Computed values

- a free-standing (101) film of 8 cation layers cut from polar orthorhombic (Pca21) HfO2, polar axis c, 1×2 cell, with 1 × (O²⁻ added on the positive face and O²⁻ taken off on the negative face) per 73 Å² cell: r2SCAN+rVV10 (remark: not checked against measurements) polar displacement at the film center normalized to the bulk value (along the bulk polar direction) 111 %, absolute in-plane polar displacement of the cations with respect to the anions at mid-film 0.220 Å, mid-film polar displacement δ$_{z}$ (cations relative to anions, z toward the positive face) 0.232 Å
- tungsten silicide (space group I4/mmm), self-supporting film (orientation (110), thickness 2.27 nm), 10 atomic layers: PBEsol on rescaled r2SCAN geometries (remark: not checked against measurements) E − E$_{bulk}$ per atom at 0 K 0.188 eV atom⁻¹, (E − E$_{bulk}$)/A at 0 K (A the nominal surface area) 2.56 J/m^2